With r2SCAN+D3(BJ)-ATM, we obtain for the W(Nb) defect (site 3 of 5) in Nb2AsP (C2, #5) (1-in-16 replacement) a ΔE_sub of 1.5 eV.
Calculations on the Se(V) defect in trirutile WV2O6 (1-in-8 replacement) with hybrid DFT (HSE06) yield a DOS within ~0.4 eV of E_F of 0.054 states/eV per atom, an electron spin polarization in an energy window around E_F of 61.56 %, a net μ_spin per cell of 15 Bohr magnetons and a maximum site-projected spin moment of 1.682 Bohr magnetons.